Ca2Ir (Fm-3m, No. 225); GGA-PBE; magnetic moment 0.00 Bohr magnetons per atom